crystal; space group; functional; remark; result
SnPtCe; P6̄2m, No. 189; r2SCAN meta-GGA; -; "fractional change in magnetic moment per fractional change in volume 0.23; bulk modulus of elasticity 102 GPa"
PtCa₂GeSi₂; Fmmm, No. 69; r2SCAN meta-GGA; metallic, and in good metals electrons carry most of the heat; "bulk-to-shear modulus ratio 1.61; longitudinal sound velocity 5.16 km/s; S-wave velocity VS 3.01 km/s; average elastic wave velocity vm 3.34 km/s; TD 359 K; amorphous limit of the lattice thermal conductivity 0.81 W/(m K)"